Computed values

Formula & Space group & Case & Theory & Computed direct band gap [eV] \\
\hline
InB$_3$As$_4$ & P-43m & - & HSE06 hybrid DFT & 0.478 \\
NbTaLi$_2$O$_6$ & R3 & -2.25% strain along [0001], no Poisson relaxation & HSE06@PBE & 5.610 \\
MoWSSe$_3$ & P3m1 & - & optB88-vdW & 1.494 \\
AlIn$_3$O$_6$ & R3 & - & DFT-LDA & 1.582 \\